Compound & System & Theory & Remark & min. d(O–Mo), adsorbate O to surface Mo [Å] \\
\hline
CF$_3$COOH/β-Mo$_2$N(001) (clean surface) & adsorbed without dissociation, 0.69/nm² & rev-vdW-DF2 & the surface is metastable, as it has a lower form & 2.04 \\